First-principles data

When a free-standing wurtzite (P6_3mc) GaN(0001) slab with 6 cation layers (nothing adsorbed on either face) is calculated with r2SCAN+rVV10 (remark: not checked against measurements), the average cation Bader charge in cation layer 1 (counted from the positive polar surface) is 1.27 e, the average cation Bader charge in cation layer 2 (counted from the positive polar surface) is 1.61 e, the average cation Bader charge in cation layer 3 (counted from the positive polar surface) is 1.62 e, the average cation Bader charge in cation layer 4 (counted from the positive polar surface) is 1.63 e, the average cation Bader charge in cation layer 5 (counted from the positive polar surface) is 1.64 e and the average cation Bader charge in cation layer 6 (counted from the positive polar surface) is 1.66 e.
When Ir(CO)₃(NO)(g) dissociating to Ir(CO)₂(NO)(g) and CO(g) is calculated with PBE0-D3(BJ)//ωB97X-D3(BJ) (remark: not checked against measurements), the energy required to break the bond at T = 0 K is 1.49 eV.